First-principles data

- Hf<sub>3</sub>Ru<sub>2</sub>Au [No. 123]: DFT-r2SCAN atomic volume 17.7 A^3/atom
- CuPt-ordered GaAlAs<sub>2</sub> [No. 160]: GFN1-xTB (tight binding) atomic volume 22.8 A^3/atom
- SrMgZn<sub>2</sub> [No. 166]: r2SCAN+SOC atomic volume 25.4 A^3/atom
- Rh<sub>3</sub>Ru [No. 221]: TPSS atomic volume 13.7 A^3/atom